First-principles data

Calculations on MoSi7C8 in P3m1, trigonal with hybrid DFT (HSE06) yield a density of states within about 0.4 eV of the Fermi energy of 0.077 states/eV per atom. With SG4, we obtain for Pb substituting for Bi in Sr5Bi3 in P63/mcm (1 in 12) a density of states within about 0.4 eV of the Fermi energy of 0.327 states/eV per atom. Calculations on a substitutional cobalt impurity at the nickel site (next to 8 Cu and 2 Ni) in YNi3Cu9 in P-1, triclinic (1/6 substitution) with DFT (LDA) yield a density of states within about 0.4 eV of the Fermi energy of 0.587 states/eV per atom, a spin polarisation in the vicinity of the Fermi level of -13.51 %, a net spin magnetic moment per cell of 1.19 μB and a largest on-site spin moment of 0.963 μB. Calculations on a substitutional bismuth impurity at the nickel site in ε-FeSi-type nickel monosilicide (1/16 substitution) with DFT-PBEsol (remark: doubtful: the average over energy may be far from the value at the Fermi level itself, and can even change the other way) yield a density of states within about 0.4 eV of the Fermi energy of 0.392 states/eV per atom. Calculations on Hf6IrSb2 in P31m, trigonal with r²SCAN+SOC yield a density of states within about 0.4 eV of the Fermi energy of 0.570 states/eV per atom. Calculations on a neutral vacant silicon site (site 2 of 5) in Si5C in P-3m1, trigonal (periodic cell with 36 atoms) with MS2 yield a density of states within about 0.4 eV of the Fermi energy of 0.139 states/eV per atom. Calculations on neutral hydrogen at an interstitial site in Zr7Te in Fm-3m, cubic (periodic cell with 32 atoms) with BEEF-vdW yield a density of states within about 0.4 eV of the Fermi energy of 1.177 states/eV per atom. With MS-B86bl, we obtain for Rh6In3B2Sn2 in P-62m, hexagonal a density of states within about 0.4 eV of the Fermi energy of 0.351 states/eV per atom. With PBEsol+U, we obtain for a substitutional nitrogen impurity at the oxygen site in gadolinium nickelate in R-3c, rhombohedral (x_N = 16.7%) a density of states within about 0.4 eV of the Fermi energy of 0.478 states/eV per atom, a spin polarisation in the vicinity of the Fermi level of -0.28 %, a net spin magnetic moment per cell of 14.03 μB and a largest on-site spin moment of 6.854 μB. With DFT-PBEsol, we obtain for La3PdCu3 in C2 a density of states within about 0.4 eV of the Fermi energy of 0.847 states/eV per atom. Calculations on SrCa2Zn2 in C2/m, monoclinic with DFT-PBEsol yield a density of states within about 0.4 eV of the Fermi energy of 0.866 states/eV per atom. With DFT (r2SCAN), we obtain for a neutral vacant carbon site (next to 6 Hf) in Hf3Zr2C4N in R-3m, rhombohedral (periodic cell with 30 atoms) a density of states within about 0.4 eV of the Fermi energy of 0.198 states/eV per atom. With DFT-PBEsol, we obtain for a neutral vacant fluorine site (5-fold site) in Fr2ZnF5 in P4/mmm, tetragonal (periodic cell with 32 atoms) a density of states within about 0.4 eV of the Fermi energy of 0.691 states/eV per atom. With DFT (r2SCAN), we obtain for a substitutional nitrogen impurity at the oxygen site in Ba3InO in Pm-3m, cubic (x_N = 25%) a density of states within about 0.4 eV of the Fermi energy of 0.767 states/eV per atom. With MS-PBEl, we obtain for a neutral Xe interstitial in Y3Fe4Si4 in I-43m (33-atom cell) a density of states within about 0.4 eV of the Fermi energy of 0.631 states/eV per atom. Calculations on a substitutional palladium impurity at the rhodium site in Mg3TiRh4 in P4/mmm, tetragonal (1/16 substitution) with WC yield a density of states within about 0.4 eV of the Fermi energy of 0.382 states/eV per atom. With DFT-PBEsol, we obtain for La2Ir4GaAs3 in P-4m2, tetragonal a density of states within about 0.4 eV of the Fermi energy of 0.551 states/eV per atom. Calculations on a substitutional tantalum impurity at the titanium site (next to 4 Ru and 4 Ti) in Ti3Ru in Fm-3m, cubic (1/24 substitution) with DFT (r2SCAN) yield a density of states within about 0.4 eV of the Fermi energy of 0.826 states/eV per atom, a spin polarisation in the vicinity of the Fermi level of -3.46 %, a net spin magnetic moment per cell of 22.71 μB and a largest on-site spin moment of 1.379 μB. With DFT (r2SCAN), we obtain for a substitutional cobalt impurity at the ruthenium site in TaRuNi4 in F-43m, cubic (1/4 substitution) a density of states within about 0.4 eV of the Fermi energy of 0.984 states/eV per atom, a spin polarisation in the vicinity of the Fermi level of -18.29 %, a net spin magnetic moment per cell of 7.073 μB and a largest on-site spin moment of 1.835 μB. Calculations on AgSb3 in R-3m with DFT-PBEsol yield a density of states within about 0.4 eV of the Fermi energy of 0.454 states/eV per atom. Calculations on palladium phosphide sulfide in P213, cubic with hybrid DFT (HSE06) yield a density of states within about 0.4 eV of the Fermi energy of 0.367 states/eV per atom. Calculations on In substituting for Mg (next to 2 Ag, 6 Au and 6 Mg) in Mg3Au2Ag2 in C2/m (1 in 12) with DFT (LDA) yield a density of states within about 0.4 eV of the Fermi energy of 0.277 states/eV per atom. With r²SCAN+rVV10, we obtain for a neutral cobalt-on-niobium antisite defect in TaNbCo4 in P-6m2, hexagonal (periodic cell with 36 atoms) a density of states within about 0.4 eV of the Fermi energy of 1.138 states/eV per atom, a spin polarisation in the vicinity of the Fermi level of -21.82 %, a net spin magnetic moment per cell of 42.43 μB and a largest on-site spin moment of 1.753 μB. Calculations on Lu substituting for Sc in Sc3O in R-3c (1 in 24) with r²SCAN+D3(BJ)+SOC yield a density of states within about 0.4 eV of the Fermi energy of 1.002 states/eV per atom.